DFT results

Q: What does CCSD(T)//ωB97X-D3(BJ) give for the gas-phase dissociative electron attachment e⁻ + MoO2F2 → MoO2F + F⁻ (remark: not checked against measurements; some of this molecule's thresholds have a large triples correction)?
A: The thermochemical threshold energy at 0 K is 2.26 eV.

Q: What does transition-state theory on r2SCAN-D4//PBE0-D3(BJ) give for the gas-phase reaction MoCpEt(CO)3 + H2 → MoCpH(CO)3 + C2H6 (remark: not checked against measurements; oxidative addition wasn't searched)?
A: The log10 of the rate per molecule in s⁻¹ under 100 Pa of the co-reactant (200 °C) is -15.1, the log10 of the rate per molecule in s⁻¹ under 100 Pa of the co-reactant (300 °C) is -11.7 and the log10 of the rate per molecule in s⁻¹ under 100 Pa of the co-reactant (400 °C) is -9.2.